Computed values

1. PbI2, two-dimensional (2D) nanosheet: HSE06@PBE ionization energy 6.73 eV